DFT results

PtCu2Al in I-4m2, no. 119 (constrained to the PtNi2Al lattice) was studied in EAM (force field) (remark: without LO-TO splitting), where its highest phonon wavenumber at q = 0 (without LO–TO splitting) equals 312 cm-1.
Within LAK, Mg3Rh3Ge in R-3m, no. 166 is found to have a DOS near EF (about ±0.2 eV) of 0.168 states/eV per atom.
Ag2TeI4 in I4/m, no. 87 was studied in DFT (r2SCAN) (remark: without LO-TO splitting), where its highest phonon wavenumber at q = 0 (without LO–TO splitting) equals 134 cm-1.
Within MACE-MPA-0 (machine-learned potential), Sr3Sc2Cu2O5Se2 in I4/mmm, no. 139 is found to have an E_f of -2.5 eV per atom.
Mn5Si in Cmmm, no. 65 was studied in PBEsol+SOC, where its net magnetic moment μ equals 0.5 μB/atom.
Within DFT (r2SCAN), CaNi4O8 in R-3m, no. 166 (-1% [0001] uniaxial strain) is found to have a lowest zone-centre optic mode frequency (negative when imaginary) of 147.3 cm-1.
Within PET-MAD-S 1.6 (machine-learned potential), Ca2HfZrP4 in P2/m, no. 10 is found to have a K0 of 84 GPa.
Within DFT (PBEsol), Al2BP3 in P3m1, no. 156 is found to have a lowest zone-centre optic mode frequency (negative when imaginary) of 87.83 cm-1, an average lattice thermal conductivity at 300 K of 29.55 W m-1 K-1, a κ_lat ⊥ c at 300 K of 29.92 W m-1 K-1, a phonon thermal conductivity along the c-axis at 300 K of 28.80 W m-1 K-1 and an average κL at 300 K (isotopically pure) of 29.66 W m-1 K-1.
Within hybrid DFT (HSE06), In2TeN in P4/mmm is found to have a DOS near EF (about ±0.4 eV) of 0.218 states/eV per atom.
Within DFT-LDA, WNi2 in Cmcm, no. 63 is found to have a theoretical energy band gap of 0.0 eV.
ScPt2Ga in P6_3/mmc, no. 194 was studied in PET-OMat-S (machine-learned potential), where its K0 equals 145 GPa.
Cd3Mg2S4Te in R3m, no. 160 was studied in DFT (r2SCAN) (remark: doubtful), where its phonon thermal conductivity along the c-axis at 300 K equals 3.819 W m-1 K-1.